Computed values

PBE gives barium rhodium phosphide (BaRh₂P₂) (space group #139) a DOS within ~0.2 eV of EF of 0.691 states/eV per atom, an orientationally averaged unscreened plasma frequency of 4.159 eV, an in-plane Drude plasma frequency of 4.327 eV, a Drude plasma energy ħω_p along the c axis of 3.799 eV, a ρ0λ averaged over transport directions of 13.57 10⁻¹⁶ Ω m² and a basal-plane resistivity scaling figure of merit (ρ0λ) of 12.33 10⁻¹⁶ Ω m².
r2SCAN gives Fe₂CuNi₅ intermetallic (space group #47) a DOS within ~0.2 eV of EF of 0.536 states/eV per atom, a spin polarization ratio near the Fermi energy of -49.97 % and a largest local spin magnetic moment μ_spin of 3.224 Bohr magnetons.
r2SCAN+rVV10 predicts that Ge₂Se₃Sn₄Te₃ (space group #156) (remark: doubtful: it includes the strain energy of another functional's geometry) has a formation energy from the elements of -0.27 eV per atom.
CHGNet 0.3.0 (machine-learned potential) gives lead iron zirconium oxide (PbFe₂ZrO₆) (space group #146) a wavenumber of the lowest-lying optical phonon at the Brillouin zone centre (negative if imaginary) of 67.82 cm⁻¹.